First-principles data

Within r2SCAN, the (151) surface of Ti2ZnAl3 (Cmmm) is found to have an E_surf of 1.86 J m-2.

Within r2SCAN, the (10-11) surface of Mn2Fe5Al (R-3m) is found to have an E_surf of 2.08 J m-2.

Experimentally, ZrO2 (monoclinic, P21/c) has a mean surface energy of 3.4 J/m² (surface enthalpy, anhydrous surface, averaged over facets, calorimetry on nanoparticles). Within r2SCAN, orthorhombic-I ZrO2 (011) (Pbca) is found to have an E_surf of 1.57 J m-2.

Within r2SCAN, ZrSrTeO6 (0001) (P312) (remark: may be polar) is found to have an E_surf of 1.89 J m-2.

Within r2SCAN, ZnHfGe2 (112) (P4/nmm) is found to have an E_surf of 1.12 J m-2.

Within r2SCAN, In4Pt3Sr2 (0001) (P-62m) is found to have an E_surf of 0.86 J m-2.

MgCu2SiTe3S (11-2) (Cm) was studied in r2SCAN, where its E_surf equals 0.41 J m-2.

The (211) surface of La3Pd6Al2 (Im-3m) was studied in r2SCAN, where its E_surf equals 1.30 J m-2.

Within r2SCAN, the (010) surface of Cu11Sb3 (Amm2) is found to have an E_surf of 0.78 J m-2.

ZnIrTi2 (110) (Fm-3m) was studied in r2SCAN, where its E_surf equals 1.57 J m-2.

The (110) surface of RhH2 (Fm-3m) was studied in r2SCAN, where its E_surf equals 0.98 J m-2.

Within r2SCAN, OsTa5 (310) (C2/m) is found to have an E_surf of 2.81 J m-2.